Computed values

C14H13BrN2O2S (P-1) | HSE | calculated energy band gap 3.71 eV
Ca2La3Ni2 (C2/m) | r²SCAN | calculated energy band gap 0.00 eV